First-principles data

When B–O bond scission of BO* to B* + O* over the Si termination of tetragonal MoSi$_{2}$(112) is calculated with harmonic transition-state theory on RPBE//rev-vdW-DF2 (remark: the surface itself rearranges; an adsorbed atom has sunk below the surface; a lower path, on which other bonds change too, may exist), the lg(k$_{rev}$/s⁻¹) at 300 °C, site-normalised, unit coverages is 0.9.
We ran harmonic transition-state theory on RPBE//rev-vdW-DF2 on the loss of one H atom from adsorbed SiHCl$_{3}$ to the Ru(0001) surface, leaving SiCl$_{3}$* and H* (remark: it probably has a faster way to split; the saddle is mainly another motion than the bond's breaking) and found that its lg(k$_{rev}$/s⁻¹) at 300 °C, site-normalised, unit coverages is -5.3 and its log10 of the probability of reaction per surface impingement from the gas at 300 °C is -10.2.
We ran harmonic transition-state theory on rev-vdW-DF2 on the reaction Rh(CO)4* → Rh(CO)3* + CO* on Rh(111) (remark: this method missed its lab check on barriers; no saddle, as the path falls straight to the products) and found that its lg(k$_{rev}$/s⁻¹) at 300 °C, site-normalised, unit coverages is 7.7.
We ran harmonic transition-state theory on r2SCAN+rVV10//rev-vdW-DF2 on the reaction Ni(CH$_{3}$N(CH$_{2}$)CH$_{2}$CH$_{2}$N(CH$_{3}$)CH$_{3}$)* → Ni* + CH$_{3}$N(CH$_{2}$)CH$_{2}$CH$_{2}$N(CH$_{3}$)CH$_{3}$* on Ni/Si-terminated NiSi(111) (remark: the same calculation in rev-vdW-DF2 missed its lab check on barriers; the surface itself rearranges; a lower minimum than the products' lies just after the saddle) and found that its lg(k$_{rev}$/s⁻¹) at 300 °C, site-normalised, unit coverages is 10.0.
When the splitting of surface-bound MoO$_{2}$(NH$_{2}$)Br into surface-bound MoO$_{2}$(NH)Br and one hydrogen adatom on the (001) face of beta-Mo$_{2}$N terminated by molybdenum and nitrogen is calculated with harmonic transition-state theory on r2SCAN+rVV10//rev-vdW-DF2 (remark: the same calculation in rev-vdW-DF2 missed its lab check on barriers; the program warned about an electronic state), the lg(k$_{rev}$/s⁻¹) at 300 °C, site-normalised, unit coverages is 2.5.
We ran harmonic transition-state theory on RPBE//rev-vdW-DF2 on the reaction SiH4* → SiH3* + H* on Si-terminated C54-TiSi2(111) precovered with 3.7 N(CH3)2 per nm² (1.36 nm² cell) (remark: the barrier may be far too high, as the top wasn't joined to the reactant; no saddle, as the path falls straight to the products) and found that its lg(k$_{rev}$/s⁻¹) at 300 °C, site-normalised, unit coverages is 5.3 and its log10 of the unblocked reaction probability per gas-surface encounter at 300 °C (no blocking by the layer) is -14.7.
We ran harmonic transition-state theory on rev-vdW-DF2 on the reaction BI* → B* + I* on Mo(110) (remark: this method missed its lab check on barriers; no saddle was found on the path) and found that its lg(k$_{rev}$/s⁻¹) at 300 °C, site-normalised, unit coverages is 4.8.
When Ta(CH$_{3}$)$_{3}$Cl$_{2}$* + AlH$_{3}$* → Ta(CH$_{3}$)$_{3}$Cl* + AlH$_{3}$Cl* on Al$_{3}$Ta(110) (Al termination) is calculated with harmonic transition-state theory on rev-vdW-DF2 (remark: this method missed its lab check on barriers; a lower path, on which other bonds change too, may exist), the lg(k$_{rev}$/s⁻¹) at 300 °C, site-normalised, unit coverages is -8.5.
We ran harmonic transition-state theory on optB88-vdW//rev-vdW-DF2 on scission of surface-bound CNH into surface-bound NH and a carbon adatom on the Si termination of NbSi$_{2}$(10$\bar{1}$2) (remark: the same calculation in rev-vdW-DF2 missed its lab check on barriers; the surface itself rearranges) and found that its lg(k$_{rev}$/s⁻¹) at 300 °C, site-normalised, unit coverages is -2.6.
When Al(C$_{2}$H$_{5}$)$_{3}$F(ads) → Al(C$_{2}$H$_{5}$)$_{3}$(ads) + F(ads) on RhAl(110) with mixed Al/Rh termination is calculated with harmonic transition-state theory on r2SCAN+rVV10//rev-vdW-DF2 (remark: the same calculation in rev-vdW-DF2 missed its lab check on barriers), the lg(k$_{rev}$/s⁻¹) at 300 °C, site-normalised, unit coverages is 12.4.
We ran harmonic transition-state theory on RPBE//rev-vdW-DF2 on Si$_{2}$Cl$_{6}$_ads → 2 SiCl$_{3}$_ads on PtSi(011) (Si-term., b < a < c) (remark: DFT didn't follow the whole path) and found that its lg(k$_{rev}$/s⁻¹) at 300 °C, site-normalised, unit coverages is -8.5 and its log10 of the probability of reaction per surface impingement from the gas at 300 °C is -16.2.
When the reaction AlH2(Cp)* → AlH(Cp)* + H* on Al/Ir-terminated IrAl(110) is calculated with harmonic transition-state theory on r2SCAN+rVV10//rev-vdW-DF2 (remark: the same calculation in rev-vdW-DF2 missed its lab check on barriers; the saddle has no imaginary mode on a rigid slab), the lg(k$_{rev}$/s⁻¹) at 300 °C, site-normalised, unit coverages is 10.7 and the log10 of the probability of reaction per surface impingement from the gas at 300 °C is 0.0.
We ran harmonic transition-state theory on optB88-vdW//rev-vdW-DF2 on the reaction Ta(CH3)3Cl2* + H* → Ta(CH3)2Cl2* + CH4* on Si-terminated TaSi2(10-12) (remark: the same calculation in rev-vdW-DF2 missed its lab check on barriers; the surface itself rearranges) and found that its lg(k$_{rev}$/s⁻¹) at 300 °C, site-normalised, unit coverages is -3.5.
When WBr4* → WBr3* + Br* on the Si-terminated tetragonal WSi2(112) surface is calculated with harmonic transition-state theory on r2SCAN+rVV10//rev-vdW-DF2 (remark: the same calculation in rev-vdW-DF2 missed its lab check on barriers; the saddle has no imaginary mode on a rigid slab; the saddle is mainly another motion than the bond's breaking; further bonds break past the saddle), the lg(k$_{rev}$/s⁻¹) at 300 °C, site-normalised, unit coverages is -8.6.
We ran harmonic transition-state theory on optB88-vdW//rev-vdW-DF2 on the reaction Ir(acac)(CO)2* → Ir(CH3C(O)CHC(CH2)O)(CO)2* + H* on Si-terminated IrSi(011) (axes b < a < c) (acac: acetylacetonate) (remark: the same calculation in rev-vdW-DF2 missed its lab check on barriers; a bond is so stretched that an adsorbate may be little more than its pieces) and found that its lg(k$_{rev}$/s⁻¹) at 300 °C, site-normalised, unit coverages is 6.0.
When *AlH(CH$_{3}$)$_{2}$Cl → *Al(CH$_{3}$)$_{2}$Cl + *H on theta-CuAl$_{2}$(001) (Al-terminated) is calculated with harmonic transition-state theory on RPBE//rev-vdW-DF2, the lg(k$_{rev}$/s⁻¹) at 300 °C, site-normalised, unit coverages is 10.5.
We ran harmonic transition-state theory on RPBE//rev-vdW-DF2 on the reaction cyclo[CH2CH2CH2CH2CH2]* → cyclo[CH2CH2CH2CH2CH]* + H* on Si-terminated TiSi(210) (axes b < c < a) and found that its lg(k$_{rev}$/s⁻¹) at 300 °C, site-normalised, unit coverages is 8.0 and its log10 of the probability of reaction per surface impingement from the gas at 300 °C is -17.0.
We ran harmonic transition-state theory on optB88-vdW//rev-vdW-DF2 on the reaction CoH(PF3)2* → CoH(PF3)* + PF3* on Co(0001) (remark: the same calculation in rev-vdW-DF2 missed its lab check on barriers; a ligand is bound by another atom than usual; an earlier saddle may be higher; the saddle is mainly another motion than the bond's breaking) and found that its lg(k$_{rev}$/s⁻¹) at 300 °C, site-normalised, unit coverages is 7.2.
We ran harmonic transition-state theory on RPBE//rev-vdW-DF2 on the reaction Ti(C2H4)(CH3)Cl2* → Ti(CH3)Cl2* + C2H4* on Al-terminated γ-TiAl(110) (remark: may include the slab's own magnetism) and found that its lg(k$_{rev}$/s⁻¹) at 300 °C, site-normalised, unit coverages is 12.8.
When SiI$_{3}$N(C(CH$_{3}$)(NCH(CH$_{3}$)$_{2}$))(CH(CH$_{3}$)$_{2}$)* → SiI$_{2}$N(C(CH$_{3}$)(NCH(CH$_{3}$)$_{2}$))(CH(CH$_{3}$)$_{2}$)* + I* on the Ni-terminated δ-Ni$_{2}$Si(100) surface (axes b < a < c) is calculated with harmonic transition-state theory on RPBE//rev-vdW-DF2 (remark: further bonds break past the saddle), the lg(k$_{rev}$/s⁻¹) at 300 °C, site-normalised, unit coverages is -5.9 and the log10 of the probability of reaction per surface impingement from the gas at 300 °C is -13.8.
When the reaction CNH2* → NH2* + C* on Co/Si-terminated CoSi(100) is calculated with harmonic transition-state theory on optB88-vdW//rev-vdW-DF2 (remark: the same calculation in rev-vdW-DF2 missed its lab check on barriers; the surface itself rearranges), the lg(k$_{rev}$/s⁻¹) at 300 °C, site-normalised, unit coverages is 1.7.
When Co(PF$_{3}$)$_{4}$* dissociation to Co(PF$_{3}$)$_{3}$* + PF$_{3}$* on CoSi$_{2}$(111)-Si is calculated with harmonic transition-state theory on optB88-vdW//rev-vdW-DF2 (remark: the same calculation in rev-vdW-DF2 missed its lab check on barriers; the saddle is mainly another motion than the bond's breaking), the lg(k$_{rev}$/s⁻¹) at 300 °C, site-normalised, unit coverages is -7.8.
When the reaction Al(dmap)I2* → AlI2* + dmap* on Al/Ni-terminated NiAl(110) (dmap: 1-dimethylamino-2-propoxide) is calculated with harmonic transition-state theory on r2SCAN+rVV10//rev-vdW-DF2 (remark: the same calculation in rev-vdW-DF2 missed its lab check on barriers; the barrier may be far too high, as the path may not begin at the reactant's lowest pose; DFT didn't follow the whole path), the lg(k$_{rev}$/s⁻¹) at 300 °C, site-normalised, unit coverages is 7.5 and the log10 of the probability of reaction per surface impingement from the gas at 300 °C is 0.0.
When the loss of one O atom from adsorbed WOI$_{2}$ to the W(110) surface, leaving WI$_{2}$* and O* is calculated with harmonic transition-state theory on r2SCAN+rVV10//rev-vdW-DF2 (remark: the same calculation in rev-vdW-DF2 missed its lab check on barriers; a bond is so stretched that an adsorbate may be little more than its pieces; further bonds break past the saddle), the lg(k$_{rev}$/s⁻¹) at 300 °C, site-normalised, unit coverages is -1.1.